Calculated properties

Task: estimate the hybrid DFT (HSE06) result for Ag13 In3 in #38 (ε_[100] = +1%, uniaxial).
Answer: DOS near E$_F$ (about ±0.4 eV) 0.258 states/eV per atom, E(ε) − E(0) 0.355 meV atom⁻¹ and uniaxial stress σ (positive in tension) 0.316 GPa

Task: estimate the DFT (r2SCAN) result for K2 Li4 O6 U1 in #164.
Answer: calculated band gap 2.40 eV